Computed values

r²SCAN predicts that SrO [P63/mmc, #194] has a density ρ of 5.04 g cm⁻³, an E_hull (compound itself excluded from the hull) of 48 meV/atom and a crystal binding energy relative to isolated atoms of 5.24 eV per atom. As measured, SrO (cubic, Fm-3m) has a density of 5.1 g/cm³ (298 K). As measured, SrO (rock salt, Fm-3m) has a cohesive energy of 239.8 kcal/mol.
r²SCAN gives D022 HfAl3 an intrinsic resistivity at 300 K of 9.5 uOhm cm.
HSE predicts that BaCa2I6 [P-31m, #162] has a computed min. direct gap of 4.95 eV.
r²SCAN+rVV10 gives TiNb2Cd [P4mm, #99] a volume per atom of 18.1 A^3/atom.
r²SCAN, for one domain at 0 K predicts that Dy3AgGeS7 [P63, #173] has an unsigned longitudinal piezoelectric modulus d in the c direction of 48.6 pC/N.
r²SCAN predicts that Li3AgCr2O8 [C2, #5] has a net spin moment of 0.00 μ_B/atom.
r²SCAN gives Ir4GeP [P4/mmm, #123] a volume per atom of 15.0 A^3/atom.
r²SCAN+rVV10 gives Ta2Co3Si [P63/mmc, #194] an electric field gradient Vzz at the Ta site of -3.24 10²¹ V/m², a ηQ(Ta) of 0.00, a highest ¹⁸¹Ta NQR frequency of 53.26 MHz and a nuclear quadrupole coupling constant of tantalum-181 of 248.55 MHz.
r²SCAN gives Rh3Te2 [Cmcm] a ΔHf of -0.28 eV per atom.
HSE predicts that Ca2AgPCl2 [P63/mmc, #194] has a computed electronic band gap of 1.70 eV.
r²SCAN gives NaPdGeH [P4/nmm, #129] a net spin moment of 0.00 μ_B/atom.
a calculation of effective masses (r²SCAN on HSE06's structure, without spin-orbit coupling) predicts that LiGaO2 [Pna21] has a mh* along the lightest direction of 0.95 m_0, a mh* along the heaviest direction of 4.30 m_0, an energy separation between the highest and second-highest valence bands at the VBM k-point of 0.09 eV, a minimum energy separation to the next conduction band for states near the CBM of 3.14 eV, a minimum splitting between the top two valence bands near the VBM of 0.01 eV and an energy of the lowest opposite-spin conduction state above the conduction band minimum of 0.00 eV.
r²SCAN gives Cs2TiBr6 [Fm-3m, #225] a net spin moment of 0.00 μ_B/atom.
r²SCAN gives Sc3Ir [Pnma, #62] a computed electronic band gap of 0.00 eV.
r²SCAN predicts that HgZn(SeCN)4 [I-4, #82] has a net spin moment of 0.00 μ_B/atom.
r²SCAN+rVV10 predicts that AlTeI [Pnnm, #58] has an electron band mass of 0.40 m_0.
BEEF-vdW against the same mixture predicts that SrSn4 [Cmcm, #63] (compare: mixture) has a BEEF-vdW energy relative to the mixture of competing phases of 0.0 meV/atom.
r²SCAN gives RaAl2S4 [I422, #97] a volume per atom of 27.0 A^3/atom.
r²SCAN predicts that TlLa5Te8 [I-4, #82] has a net spin moment of 0.00 μ_B/atom.
r²SCAN+rVV10 gives KBi [P4/mmm, #123] a width of the transparency window above the lowest plasmon of 0.19 eV, a photon-energy span of the hyperbolic band of 2.72 eV, a C*ab of 1, a L* colour parameter of 87, an a* of 0.00 and a yellowness (b*) of -1.
r²SCAN predicts that Sr2Y5As4 [P-3m1] has a net spin moment of 0.02 μ_B/atom.
r²SCAN+rVV10 predicts that ordered Cs1.5Rb0.5O [R-3m, #166] has a computed Kane parameter Ep for the transition across the lowest direct bandgap of 0.11 eV and a computed blueshift of the optical absorption onset from the electronic band gap of 0.64 eV.
GGA-PBE predicts that LiMgZnGa [F-43m, #216] has a ΔHf of -0.16 eV per atom.
r²SCAN+rVV10 gives LiAuS2 [P42/mmc, #131] a ΔHf of -0.56 eV per atom.
GGA-PBEsol predicts that LaPd7B2 [P-6m2, #187] has a ΔHf of -0.27 eV per atom.
a learned potential, which relaxed it where DFT didn't gives Lu4IrN2 [I4/mmm, #139] a relaxed volume (MLIP only) of 16.80 A^3/atom, a formation energy E_f from a purely MLIP-based relaxation of -1.415 eV per atom and a ML-predicted energy above hull at the ML-relaxed geometry of 91 meV/atom.
HSE gives SrPb(CO3)2 [R3m, #160] a computed electronic band gap of 4.76 eV.
r²SCAN gives K2Al2Sb2O7 [P-3m1] a net spin moment of 0.00 μ_B/atom.
r²SCAN+rVV10, averaged at 300 K gives Cs2AgGaCl6 [Fm-3m, #225] an average hole effective mass of 0.88 m_0.
r²SCAN gives ThZnPN [P4/nmm, #129] a net spin moment of 0.00 μ_B/atom.
GGA-PBEsol predicts that KAlGe [P4/nmm, #129] has a resistivity of a square wire of width 8 nm at room temperature of 87.5 uOhm cm.
r²SCAN predicts that KPd2Se3 [P-3m1, #164] has a volume per atom of 25.8 A^3/atom.